First-principles data

Compound; Space group; Case; Theory; Remark; Result
Ti3Mo2Ni; P4/mmm; V_Ni^{0} center, 24 atoms/cell; GGA-PBEsol; -; density of states within about 0.4 eV of the Fermi energy 1.174 states/eV per atom
Hf2TiSnS8; P3m1; -; r2SCAN+D3(BJ); -; "a-axis length 3.591 Å; c lattice constant 23.38 Å"
Pd3In (0001); P63/mmc; thickness t = 11.3 Å; HISS; doubtful; density of states within about 0.2 eV of the Fermi energy 0.229 states/eV per atom
Cu2Ga2Se3Te; C2; -; HSE; -; "calculated largest energy gap near the Fermi level 1.328 eV; calculated HOMO-LUMO energy gap ΔE_HL 1.328 eV"
MgCd3S2Se2; Amm2; Te_Se center, substitution level 1/8; r²SCAN; -; "a-axis length 4.231 Å; b lattice parameter 8.474 Å; c lattice constant 11.94 Å; mean dopant-site bond length (CN = 4) 2.770 Å; lattice volume change on a per-atom basis 1.386 %"
SnSi3; P1; -; GGA-PBEsol; -; "median energy of optical transitions 2.270 eV; ΔE_mix vs. P43212 Si and P43212 Sn 90.30 meV per atom"
Ca2LaGa6; P-31m; V_Ca^{0} center, 54 atoms/cell; HSE; doubtful: the cells may differ in a second way, such as a distortion that only some of them made, so their differences needn't come from the stated change; density of states within about 0.4 eV of the Fermi energy 0.374 states/eV per atom
Mg3ZnGe2Si2O12; P1; -; revTPSS; -; hole eff. mass (directional harmonic avg.) 2.396 m_e
Zr2RuOsFe2Sn2; P-42m; -; r2SCAN+rVV10; -; volume 15.8 Å³/atom
Ta2W2Mo; R-3m; Hf substituting for W, 1 in 14; r²SCAN; -; density of states within about 0.4 eV of the Fermi energy 0.629 states/eV per atom
V2Co2Au (100); P4/mbm; thickness t = 6.8 Å; GGA-PBEsol; doubtful: the cells may be in different spin or electronic states, so their differences needn't come from the stated change; workfunction 4.27 eV
Zr2RuGe2 (100); P4/mbm; thickness t = 12.9 Å; HSE; doubtful: it includes the strain energy of another functional's geometry; specific surface energy 2.15 J/m²
LaPtNiAl; R3m; Ga_Al center, substitution level 1/8; r²SCAN; -; density of states within about 0.4 eV of the Fermi energy 0.557 states/eV per atom
In2AlNAs2; I-4m2; (100) surface, 4.0 Å film; DFT-LDA; -; electron affinity 4.52 eV
Hf5In; P4/mmm; -; GGA-PBEsol; -; density of states within about 0.4 eV of the Fermi energy 1.063 states/eV per atom
Rh2NiAl4; R-3m; -; r²SCAN; -; "a-axis length 4.139 Å; c lattice constant 20.03 Å"
spinel CdIn2O4; Fd-3m; neutral Na interstitial, 28-atom cell, from the pure elements; GGA-PBEsol; -; formation energy E_f 0.31 eV
GeSi2N4; P21/m; -; HSE; -; calculated energy band gap 5.27 eV
alpha-TiPt; -; -; r2SCAN-L; -; "density of states within about 0.2 eV of the Fermi energy 0.964 states/eV per atom; mean magnitude of the group velocity on the Fermi surface 3.509 10⁵ m/s"
Ta2Co3Si; P63/mmc; (10-10) surface, 8.3 Å film; r²SCAN; -; workfunction 4.54 eV
V4SeS3; Pm; -; vdW-DF-C09; -; density of states within about 0.4 eV of the Fermi energy 0.872 states/eV per atom
Ta3W2Mo; P4/mmm; -; GGA-PBEsol; -; "density of states within about 0.2 eV of the Fermi energy 0.709 states/eV per atom; Voigt–Reuss–Hill shear modulus 80.74 GPa; E_Hill 219.4 GPa; elastic tensor component C11 388.3 GPa; elastic tensor component C12 196.8 GPa; elastic tensor component C13 193.0 GPa"
SiS2; C2/c; -; rev-vdW-DF2; -; compression modulus 17 GPa
Ca2Au2Zn; -; (100)-oriented film, ≈11-Å-thick layer with the outermost Ca substituted by Ba, indices in the ordered crystal's lattice basis; GGA-PBEsol; -; workfunction 2.31 eV